Calculated properties

1. Ca_ad on free-standing ML 2H-WS2: r2SCAN+rVV10 (remark: depends on the cell's size; not checked against measurements) binding energy of the free neutral atom to the sheet (positive if bound) 1.32 eV
2. an adatom of Ti on free-standing monolayer WSe2 (2H) under 4% biaxial tension: HSE06 (remark: depends on the cell's size; the same atoms are lower as another defect; not checked against measurements) binding energy of the free neutral atom to the sheet (positive if bound) 1.50 eV
3. nickel ad-atom on a free-standing GaTe sheet one layer thick: r2SCAN+rVV10 (remark: the same atoms are lower as another defect; not checked against measurements) binding energy of the free neutral atom to the sheet (positive if bound) 2.97 eV